Simulation summary

| crystal | symmetry | case | functional | remark | result |
|---|---|---|---|---|---|
| HfZrCS | P-6m2 | - | r2SCAN | - | density of states within about 0.4 eV of the Fermi level 0.217 states/eV per atom |
| Al2SeSBr2 | #6 | - | PBEsol+D3 | doubtful | hole mass (harmonic mean over directions) 1.009 m_e |
| Pt-Cu-Au-In compound Pt4CuAuIn2 | #129 | 2/2 superlattice | TM | - | density of states within about 0.4 eV of the Fermi level 0.311 states/eV per atom |
| Mg-Pt-Al compound MgPtAl | #194 | - | PBEsol | - | density of states within about 0.4 eV of the Fermi level 0.307 states/eV per atom |
| Co-Ag compound Co4Ag | #166 | - | MACE-MPA-0 (machine-learned potential) | - | formation energy 0.22 eV per atom |
| TaSeS | #160 | 2/2 superlattice | r2SCAN-L | - | density of states within about 0.4 eV of the Fermi level 0.499 states/eV per atom |
| Sc-Au-Ag-Cd compound Sc4AuAg2Cd | #166 | - | HSE12s | - | volume 20.6 Å³ per atom |
| SnPbBiSbO4Cl2 | Amm2 | 1 + 1 superlattice | MACE-MPA-0 (machine-learned potential) | - | elastic Debye temperature 187.3 K |